Calculated properties

Q: What does ωB97M-V//ωB97X-D3(BJ) give for the gas-phase dissociative electron attachment e⁻ + i-C3F7I → CF3CFICF2⁻ (as loosely held pieces) + F (parent molecule: heptafluoro-2-iodopropane) (remark: not checked against measurements)?
A: The thermochemical threshold at 0 K is 1.60 eV.

Q: What does r2SCAN+rVV10 give for the etch step (*Si)GeH(OH)2 → *Si(OH) + GeH(OH)(g) (GeH(OH) leaving) on Si(111) surface with each topmost Si atom bonded to one H atom (1.15 nm² cell) (remark: its k-points omit Γ, so the gap may be too wide)?
A: The vacuum-referenced energy of the slab's lowest unoccupied state after reaction and desorption of any volatile product is -3.56 eV.

Task: estimate the rev-vdW-DF2 result for CH3CHNCH3 adsorbed on Al-terminated θ-CuAl2(001).
Answer: vibrational zero-point energy change accompanying adsorption 0.04 eV, Bader charge on the adsorbate (net) -1.62 e, work function change upon adsorption at one adsorbate per 1.46 nm² -0.29 eV and highest-frequency harmonic mode of the adsorbate 2990 cm⁻¹

Task: estimate the hybrid DFT (HSE06) result for Ni_i in m-HfO2 (charge +3, spin 1/2, about C1 symmetry, nucleus: O with 4 Hf at 2.15 to 2.34 Å and 1 Ni at 2.42 Å, 2.42 Å from the atom with the most spin).
Answer: p-orbital spin population in the atom's PAW sphere 0.073 electrons

Task: estimate the one-shot HSE06 on r2SCAN+rVV10 orbitals and geometries result for an m-ZrO2 (-111) slab in vacuum (P21/c, 5 cation layers) (in-plane lattice relaxed, with areas as cut, bare) (remark: not checked against measurements; the k-mesh can miss a band edge).
Answer: electron affinity measured from the bulk EC to the mean of the two surface vacuum levels 2.58 eV

Task: estimate the CCSD(T)//PBE0-D3(BJ) result for the gas-phase reaction CH3CH2NHCH3 → CH3CH2NH + CH3 (remark: not checked against measurements).
Answer: heat of reaction, ΔH, at 298 K 336.5 kJ/mol

Task: estimate the PBEsol ΔSCF on r2SCAN+rVV10 geometries result for a C atom (in CO2; bonded to 2 O, and to O of the surface) of reacted CO2 (turned into CHO3 (with OH from the slab, on In and Zn)) on a-InGaZnO4 with OH coverage of 6.9 nm⁻² (coverage 0.86 per nm²) (remark: not checked against measurements; one small patch, and a learned potential made the glass; the surface is metastable, as it has a lower form; other products may be lower; less sure, as electrons probably drifted into a level that the hole pulls down).
Answer: shift in C 1s core ionisation energy relative to carbon attached to 2 O in CO2 gas -2.82 eV

Task: estimate the DD-r2SCAN + one-dimensional multiphonon theory with HSE06 coupling result for Ru_i in GaN (net spin 0 μB at charge +2 and 1 μB at charge +1) (remark: one charge is never the lowest (negative U); from an extrapolated curve; other routes probably dominate; such values missed their lab check badly, and real capture can be far faster).
Answer: σn (direct multiphonon, 300 K, q = +2) 3.1e-14 cm²